DFT results

CdSe2Zn(0 1 0) surface [Cm], 10.3-Å-thick slab | SevenNet-0 (machine-learned potential) | surface energy γ 0.2 J/m^2
double perovskite cesium silver indium bromide, substitutional Se on the Br site (Se_Br), with 16.7% selenium | DFT (PBEsol) (remark: doubtful) | atomic volume change ΔΩ/Ω0 -1.023 %
Ti2TaW3 [P3m1], (11-20) surface, 4.5 Å film | DFT (LDA) (remark: doubtful: it includes the strain energy of another functional's geometry) | surface energy γ 3.0 J/m^2
AlInN4Sc2 [Pmm2] | PBE0 | calculated Eg 3.0 eV